Calculated properties

crystal  system  functional  remark  electron barrier shift (positive for an increase in effective work function) [eV]
substitutional Al at the Ti site in an amorphous HfO2 stack between TiN(001) electrodes  site in the electrode's interface layer (interface 1), CN(N) = 5, CN(O) = 1, 8.6×10¹³ cm⁻²  LAK  one site in one model; only its sign was checked against measurements  -0.03
V_O in a TiN(001)-electrode stack of amorphous ZrO2  interface 1, 2.0 Å from the electrode's outermost plane, site bonded to 1 Ti and 3 Zr, 8.6×10¹³ /cm²  r²SCAN  one site in one model; the oxide holds a little charge at the Fermi level; only its sign was checked against measurements  -0.09
Ru on Si's site in a stack of amorphous SiO2 between Ru(0001) electrodes with 1.1 more O per nm²  2.1 Å from the electrode's outer plane at interface 1, at a site bonded to 4 O, 10.5×10¹³ per cm²  r²SCAN  one site in one model; includes another atom's leaving its site; only its sign was checked against measurements  0.74
substitutional Al on the Hf site in the Ti3AlC(001)/m-HfO2(001)/Ti3AlC(001) metal–insulator–metal stack  2.8 Å from the electrode surface plane at interface 1, coordinated by 6 O, 7.5×10¹³ cm⁻²  LAK  one site in one model; only its sign was checked against measurements  0.20
O vacancy in a stack of amorphous HfO2 sandwiched between W(110) electrodes, with an excess of 6.2 O per nm²  interface 2, 1.4 Å from the electrode's outermost plane, site bonded to 1 Hf and 3 W, 8.8×10¹³ /cm²  PBEsol  one site in one model; only its sign was checked against measurements  0.09
interstitial O in a stack of orthorhombic Hf0.5Zr0.5O2 between TiN(111) electrodes with 5.6 more O per nm²  1.2 Å from the electrode's outer plane at interface 1, 6.3×10¹³ per cm²  r²SCAN  one site in one model; the defect moves or rebonds away from this site; the oxide holds a little charge at the Fermi level; only its sign was checked against measurements  0.01
V_O in a TiN(001)-electrode stack of amorphous Al2O3  interface 2, 2.0 Å from the electrode's outermost plane, site bonded to 2 Al and 1 Ti, 8.6×10¹³ /cm²  LAK  one site in one model; only its sign was checked against measurements  0.00
interstitial O in a stack of a-SiO2 between Mo(110) electrodes, O-enriched by 1.8 per nm²  1.4 Å from the outermost electrode layer at interface 2, areal density 8.9×10¹³ cm⁻²  PBEsol  one site in one model; includes a wider rearrangement of the stack; only its sign was checked against measurements  0.06
Si doping on the Al site in an amorphous Al2O3 capacitor stack with Mo(110) electrodes on both sides  in a-Al2O3, 3.1 Å from the outermost atomic plane of the electrode at interface 1, coordinated by 4 O, 8.9×10¹³ cm⁻²  r²SCAN  one site in one model; only its sign was checked against measurements  -0.31
interstitial O in a stack of a-SiO2 between W(110) electrodes, O-enriched by 1.8 per nm²  1.2 Å from the outermost electrode layer at interface 1, areal density 8.8×10¹³ cm⁻²  PBEsol  one site in one model; only its sign was checked against measurements  0.07
oxygen vacancy in TiN(001)/a-SiO2/TiN(001) stack (+1.7 O/nm²)  interface 1, 2.0 Å from the electrode's outermost plane, site bonded to 2 Si and 1 Ti, 8.6×10¹³ /cm²  LAK  one site in one model; only its sign was checked against measurements  0.03
C in place of O in the a-Ta2O5 stack between TiN(001) electrodes, with an added 5.2 O/nm²  site in the electrode's interface layer (interface 1), CN(Ta) = 1, CN(Ti) = 1, 8.6×10¹³ cm⁻²  r²SCAN  one site in one model; the defect moves or rebonds away from this site; includes a wider rearrangement of the stack; only its sign was checked against measurements  0.02